Computed values

a 6-atom Pd cluster on monolayer 1T-SnS2 by r²SCAN+rVV10 (remark: this method missed its lab check; reactions weren't searched for, so a lower one may exist) => energy difference E(surface bonds broken) − E(lowest intact form) -1.24 eV
Nb_6 cluster supported on bare rutile TiO2(110) by r²SCAN+rVV10 (remark: depends on the slab's thickness; this method missed its lab check; reactions weren't searched for, so a lower one may exist) => energy difference E(surface bonds broken) − E(lowest intact form) -0.77 eV